Simulation summary

r2SCAN run on cubic Laves phase Cr₂Ta, Cr 2p photoelectron line, reference: chromium, in space group 229 finished: binding energy from the Fermi level = 574.11 eV, binding energy shift = -0.15 eV, initial state part of the shift = -0.15 eV, screening part of the shift = -0.01 eV
r2SCAN run on diamond cubic Sn, Sn 3d photoelectron line, reference: white tin, in space group 141 finished: binding energy from the Fermi level = 485.17 eV, binding energy shift = 0.27 eV, initial state part of the shift = 0.07 eV, screening part of the shift = 0.20 eV
r2SCAN run on PtNi₃Si₄ (P2₁/m), Ni 2p photoelectron line, reference: NiAl, in space group 221 finished: binding energy from the Fermi level = 853.51 eV, binding energy shift = 0.71 eV, initial state part of the shift = 0.72 eV, screening part of the shift = -0.01 eV
r2SCAN run on Ta₂Se (P4/nmm), Se 3d photoelectron line, reference: 2H-NbSe2, in space group 194 finished: binding energy from the Fermi level = 55.12 eV, binding energy shift = 2.02 eV, initial state part of the shift = 1.83 eV, screening part of the shift = 0.19 eV
r2SCAN run on Fe2P-type Pd₂Ge, Ge 3d photoelectron line, reference: germanium, in space group 227 finished: binding energy from the Fermi level = 29.14 eV, binding energy shift = -0.22 eV, initial state part of the shift = 0.14 eV, screening part of the shift = -0.35 eV
r2SCAN run on Ni3Ga4 (Ia-3d), Ga 2p core level, reference: gallium, in space group 64 finished: binding energy from the Fermi level = 1116.53 eV, binding energy shift = 0.13 eV, initial state part of the shift = 0.02 eV, screening part of the shift = 0.11 eV
HSE06 run on Ti2AlC MAX phase (P63/mmc), Al 2p3/2 core level finished: binding energy from the Fermi level = 72.08 eV
r2SCAN run on Al₂FeMn (P4/mmm), Fe 2p photoelectron line, reference: LaFePO, in space group 129 finished: binding energy from the Fermi level = 707.11 eV, binding energy shift = 0.31 eV, initial state part of the shift = 0.19 eV, screening part of the shift = 0.12 eV